{"compound": "hexagonal perovskite RbCoCl3", "space_group": "P63/mmc", "system": "(11-20) surface, 10.4 Å film", "method": "DFT-PBEsol", "surface energy σ [J/m^2]": 0.2}
{"compound": "MnSrTeO6 (11-20) surface", "space_group": "P312", "system": "thickness t = 5.1 Å", "method": "r2SCAN+rVV10", "remark": "doubtful: it includes the strain energy of another functional's geometry", "surface energy σ [J/m^2]": 1.3}